* Ga2In2P3As (Cmm2), P1 order: DFT-HSE06 a-axis lattice constant 8.114 Å, lattice parameter b 8.114 Å, unit-cell parameter c 5.712 Å, calculated density 4.742 g/cm³, average nearest-neighbor distance ⟨d_NN⟩ 2.442 Å
* SrMg2Ag4 (I4/mmm), +3% uniaxial strain along [110]: DFT-r2SCAN average volume per atom 22 Å³ per atom
* LiMgLa2Ru2Si4 (C222), +3% (001) biaxial strain: vdW-DF2 DOS near E_F (about ±0.2 eV) 0.868 states/eV per atom, strain energy per atom 13.42 meV per atom, mean in-plane stress σ_∥ (positive = tensile) 3.386 GPa
* TiCo (Pm-3m): DFT-HSE06 (remark: doubtful) total magnetic moment per atom 0.5 μB per atom
* Y8AsP3Sb4 (I4/mmm): DFT-PBEsol DOS near E_F (about ±0.4 eV) 0.143 states/eV per atom
* Ni12AlP3 (P4/mmm), at 6 gigapascals: HISS computed E_gap 0.0 eV
* Ti5Mg2 (C2/m): EAM (force field) average volume per atom 19 Å³ per atom
* CsVAs2O7 (C2), +1.5% (010) biaxial strain: CAM-B3LYP total magnetic moment per atom 0.2 μB per atom
* PbSn2Se2Te (P3m1): PET-OMAD-S (machine-learned potential) lowest optical-branch frequency at the BZ center (negative for an imaginary mode) 32.30 cm^-1
* FePtNi4 (Cmmm), +3% (100) biaxial strain: DFT-r2SCAN a-axis lattice constant 3.489 Å, lattice parameter b 10.99 Å, unit-cell parameter c 3.742 Å, calculated density 11.24 g/cm³, average nearest-neighbor distance ⟨d_NN⟩ 2.494 Å, shortest Ni–X distance (X in the first shell) 2.425 Å
* MnW3Co8 (P-4m2): DFT-HSE06 DOS near E_F (about ±0.4 eV) 0.408 states/eV per atom, spin polarization near E_F -27.42 %, largest single-site spin moment (m_max) 3.962 Bohr magnetons
* PbIrF6 (R-3): SevenNet-l3i5 (machine-learned potential) (remark: doubtful: it relaxed to a cell whose proportions differ from the given one's by over 8%) bulk modulus 13 GPa
* thortveitite-type Sc2Ge2O7 (C2/m): DFT-r2SCAN avg. NN distance at the Ge site (4 neighbors) 1.751 Å
* TiMoTaO6 (P-31c): DFT-PBEsol total magnetic moment per atom 0.3 μB per atom
* SrTa2O6 (P4/mmm), +2% (001) biaxial strain: rVV10 (remark: doubtful) harmonic mean of the directional hole effective masses 1.523 m0
* Li5HF4 (R-3m): DFT (LDA) (remark: without LO-TO splitting) top zone-centre optical mode 1107 cm^-1
* PbGe3Te4 (R3m), at 2 gigapascals: MS2 average volume per atom 27 Å³ per atom
* MoPd8 (I4/mmm), +0.75% biaxial strain in the (001) plane: DFT-r2SCAN computed E_gap 0.0 eV
* Ti4Co2AuIn4 (P2/m): SevenNet-l3i5 (machine-learned potential) bulk modulus 98 GPa
* Y2Ni3SnGe4 (P-4m2): DFT-PBEsol average volume per atom 17 Å³ per atom
* VAu4 (C2/m), +3% biaxial strain in the (100) plane: PBEsol+SOC total magnetic moment per atom 0.0 μB per atom [experimental value: unstrained VAu4 (Ni4Mo type, I4/m): saturation moment per atom = 0.184 μB]
* Ba3La6CoCu2 (P-31m): DFT-HSE06 ΔH_f 0.1 eV per atom
* ordered Sr0.5Ca0.5O (P-3m1): DFT-HSE06 ΔE relative to the P-3m1 ordered structure (25% unlike pairs) 0.510 meV per atom
* Sc4Ir3Pd (Cmmm): DFT-PBEsol ΔH_f -1.0 eV per atom